monoclinic As₂Te₃, Bi-on-Te substitution, Wyckoff position 4i, 3-fold coordinated by As, average bond length 2.80 Å; r2SCAN+rVV10 (remark: this charge state isn't settled); distance from the Bi atom to its nearest neighbour, As (charge +1): 2.82 Å; displacement of the Bi atom from the lattice site (charge +1): 0.90 Å; distance from the Bi atom to its nearest neighbour, As (charge -1): 2.82 Å; displacement of the Bi atom from the lattice site (charge -1): 0.39 Å